Calculated properties

- BaRuO4 [P21/c], S substituting for O (site 4 of 4), 1 in 16: SevenNet-l3i5+D3(BJ) (machine-learned potential) substitution energy E_sub 1.4 eV
- ordered Sc0.5In0.375Al0.125N [No. 25], C incorporated on the N sublattice (site 3 of 6), 1/16 substitution: SevenNet-l3i5 (machine-learned potential) substitution energy E_sub 2.7 eV